First-principles data

Task: estimate the DFT (r2SCAN) result for Cu$_{2}$Zn [Cmcm].
Answer: density of electronic states at ε$_{F}$ 0.25 per eV per atom

Task: estimate the r2SCAN+rVV10 result for Rb2ScPaSe4 [P2/m].
Answer: density of electronic states at ε$_{F}$ 0.38 per eV per atom

Task: estimate the r2SCAN+rVV10 result for YbBi2 [Cmcm].
Answer: density of electronic states at ε$_{F}$ 0.53 per eV per atom

Q: What does DFT (r2SCAN) give for Sr$_{2}$Zn$_{5}$Ge [Cmcm]?
A: The density of electronic states at ε$_{F}$ is 0.58 per eV per atom.

Q: What does DFT (r2SCAN) give for Mg$_{5}$Bi [Pmmn]?
A: The density of electronic states at ε$_{F}$ is 0.41 per eV per atom.

Q: What does DFT (r2SCAN) give for Ca$_{3}$AgGa$_{3}$Sn$_{2}$ [P$\bar{6}$2m]?
A: The density of electronic states at ε$_{F}$ is 0.22 per eV per atom.

Q: What does DFT (r2SCAN) give for Ag$_{3}$MnPd$_{3}$O$_{8}$ [C2/m]?
A: The density of electronic states at ε$_{F}$ is 0.019 per eV per atom.

Task: estimate the DFT (r2SCAN) result for WMoRuRh [Pmmm].
Answer: density of electronic states at ε$_{F}$ 0.69 per eV per atom

Q: What does DFT (r2SCAN) give for Sc$_{5}$RuZn$_{4}$ [P4/mmm]?
A: The density of electronic states at ε$_{F}$ is 0.63 per eV per atom.

Q: What does DFT (r2SCAN) give for GdPb$_{3}$ [Pm$\bar{3}$m]?
A: The density of electronic states at ε$_{F}$ is 0.70 per eV per atom.

Task: estimate the DFT (r2SCAN) result for Sr$_{2}$Au$_{3}$Al$_{4}$Si [P$\bar{4}$m2].
Answer: density of electronic states at ε$_{F}$ 0.42 per eV per atom

Task: estimate the r2SCAN+rVV10 result for Ba3Pd2Sb4 [C2/m].
Answer: density of electronic states at ε$_{F}$ 0.38 per eV per atom

Q: What does DFT (r2SCAN) give for Pd$_{2}$Au$_{2}$In [C2/m]?
A: The density of electronic states at ε$_{F}$ is 0.36 per eV per atom.

Q: What does DFT (r2SCAN) give for Pd5Ga [Cmmm]?
A: The density of electronic states at ε$_{F}$ is 0.90 per eV per atom.

Q: What does DFT (r2SCAN) give for Mg$_{4}$Ag$_{4}$Ga$_{3}$ [C2/m]?
A: The density of electronic states at ε$_{F}$ is 0.25 per eV per atom.

Q: What does DFT (r2SCAN) give for Mg2RhSi [P63/mmc]?
A: The density of electronic states at ε$_{F}$ is 0.19 per eV per atom.

Task: estimate the DFT (r2SCAN) result for Ti5Sn4 [P63/mcm].
Answer: density of electronic states at ε$_{F}$ 0.47 per eV per atom

Q: What does DFT (r2SCAN) give for Hf$_{3}$Nb$_{3}$Ru$_{10}$B$_{4}$ [Amm2]?
A: The density of electronic states at ε$_{F}$ is 0.22 per eV per atom.

Task: estimate the DFT (r2SCAN) result for VP$_{3}$ [Imm2].
Answer: density of electronic states at ε$_{F}$ 0.071 per eV per atom

Q: What does DFT (r2SCAN) give for CrPt$_{2}$Zn [I4/mmm]?
A: The density of electronic states at ε$_{F}$ is 0.54 per eV per atom.

Task: estimate the r2SCAN+rVV10 result for AgTi$_{2}$Te$_{4}$ [P2/m].
Answer: density of electronic states at ε$_{F}$ 0.51 per eV per atom

Task: estimate the DFT (r2SCAN) result for ThReB$_{4}$ [Cmmm].
Answer: density of electronic states at ε$_{F}$ 0.21 per eV per atom

Task: estimate the DFT (r2SCAN) result for Zr$_{2}$Rh$_{3}$Ge [P6$_{3}$/mmc].
Answer: density of electronic states at ε$_{F}$ 0.60 per eV per atom

Q: What does DFT (r2SCAN) give for Ti$_{4}$WAu$_{3}$ [P4/mmm]?
A: The density of electronic states at ε$_{F}$ is 0.88 per eV per atom.